DFT results

With HISS, we obtain for WTi3CN (Amm2) a theoretical band gap of 0.00 eV.
With rMS-RPBEl, we obtain for Hf1 N3 Sc2 (P$\bar{3}$m1) a theoretical band gap of 0.00 eV.